Calculated properties

Compound & Case & Method & Remark & Result \\
\hline
gaseous Al(tBu)2 & name: bis(tert-butyl)aluminium & ωB97M-V without VV10//ωB97X-D3(BJ) & not checked against measurements & rotationally averaged electronic polarisability in the static limit 21.6 Å^3 \\
tellurium–lanthanum neutral-atom pair in isolation & lowest-energy electronic solution found, classical scattering integral over the repulsive part of the pair potential, energy as ECM & scalar-relativistic LDA & not checked against measurements & MTCS at 100 eV 6.30 Å²; MTCS at 300 eV 3.90 Å²; MTCS at 1000 eV 2.14 Å²; MTCS at 3000 eV 1.14 Å² \\
atomic Cl adsorbed on α-cristobalite SiO2(101) with 2.4 OSiMe3 and 2.4 OH per nm² & coverage 0.61 per nm² & r2SCAN+rVV10 & one of several forms of this termination; at best metastable, as a reacted form is lower in r2SCAN+rVV10 & total Bader charge summed over the adsorbate atoms, net of nuclear charge -0.35 e; E_vac(after adsorption) − E_vac(before adsorption) -0.14 eV; adsorbate spin magnetic moment from Hirshfeld partitioning (absolute value) 0.47 μB \\
surface reaction SiF₂N(CH₃)₂(ads) → SiFN(CH₃)₂(ads) + F(ads) on C49-TiSi₂(021) with Si termination (lattice parameters a < c < b) & - & rev-vdW-DF2 & not checked against measurements & ΔE_rxn (species adsorbed separately) 0.08 eV \\
AlN in the flat-layer P6_3/mmc-type hexagonal structure (planarity imposed), 16.7% of cation sites occupied by La & +2% biaxial strain relative to the wurtzite phase's (0001) plane, one Al₄₀La₈N₄₈ SQS cell & r2SCAN+rVV10 & not checked against measurements & a-axis lattice parameter 3.310 Å; lattice parameter c 4.864 Å \\
aqueous [Zn(C4H4O4)(H2O)5] & octahedral, singlet, ligand bound by 1 carboxyl O; ligand, in any protonation state: succinate & ωB97M-V/SMD//B3LYP-D4 with no outer waters & - & intrinsic atomic orbital partial charge on zinc 1.56 e; intrinsic atomic orbital charge on the succinate ligand -1.62 e; mean IAO partial charge on the H₂O ligands 0.01 e; max q_IAO(H) 0.433 e \\
aq. H₂O₂ oxidation of Ge(GeH₃)₂(OH)-SiH₃ (Ge-Si bond, SiGe cluster model) & extra explicit H2O: 3, etchant: 1 mol/L, reaction type: multistep oxidation & r2SCAN-D4/SMD//B3LYP-D4 & this method missed its lab check; the change with temperature is unreliable; ωB97M-V's barriers for Ge and SiGe are far above those from measured etch rates & log10 of the reaction rate per bond in 1/s from the Eyring equation at 80 °C with 1 M etchant 1.4 \\
GaN (wurtzite), In content 16.7% of cation sites & (0001) epitaxial film, -3% biaxial strain, alloy modeled by one Ga₄₀In₈N₄₈ SQS & r2SCAN+rVV10 & not checked against measurements & k_t² 0.8 % \\
amorphous Si₃N₄ with surface densities of 4.3 NH₂ and 4.3 NH per nm² & reaction Mo(CO)6 → Mo(CO)5* + CO at a full inhibitor layer of pivalic acid (bound by tBuCOOH + NH2* → C5H9O2* + NH3; 3.4 per nm²), less one molecule per cell,, 1.16 nm² surface unit cell, gas-phase pressure of 10 Pa & transition-state theory on HSE06-D3(BJ)//r2SCAN+rVV10 & not checked against measurements; its edge-sharing tetrahedra may be unusually reactive; one patch of a glass that a learned potential made; the slab has a lower form; with estimated vibrations & common logarithm of the forward reaction rate coefficient (per second, from the adsorbed state) at 250 °C -5.2 \\
slab model of the tetragonal ZrO₂ (001) surface (P42/nmc, free-standing, 6 cation layers) & atomic oxygen chemisorbed as peroxide, 1 per side in each 26 Å² surface cell, axes of the 3.6 × 3.6 × 5.2 Å cell & r2SCAN+rVV10 & not checked against measurements; the k-mesh can miss a band edge & ionization energy averaged over both surfaces 7.30 eV; depth of the conduction band minimum below the vacuum level, averaged over both faces 3.56 eV; calculated bandgap (counting any surface states) 3.73 eV \\
a-Al₂O₃ with a surface OH coverage of 7.2 per nm² & reaction Hf(OtBu)4 → Hf(OtBu)3* + OtBu* (Hf(OtBu)4 = tetrakis(tert-butoxo)hafnium), lateral cell area: 2.22 nm² & ωB97M-V//r2SCAN+rVV10 & r2SCAN+rVV10 missed its lab check on barriers; one patch of a glass that a learned potential made; the saddle may be that of another motion; the slab has a lower form & energy of the transition state with respect to the separated reactants -1.42 eV \\
the gas-phase abstraction ZrCl4 + SiH3 → ZrCl3 + SiH3Cl & - & ωB97M-V//ωB97X-D3(BJ) & this method missed its lab check on transition metals' reaction enthalpies & reaction enthalpy ΔHr (298 K) 9.1 kJ/mol; Gibbs free energy of reaction at 100 °C and 1 bar 4.4 kJ/mol; Gibbs free energy of reaction at 200 °C and 1 bar 3.3 kJ/mol; Gibbs free energy of reaction at 300 °C and 1 bar 2.4 kJ/mol; Gibbs free energy of reaction at 400 °C and 1 bar 1.5 kJ/mol \\